When CdSb₄Te₇ (P-3m1, No. 164) is calculated with HSE06+D3, the V/N is 29.7 Å³/atom.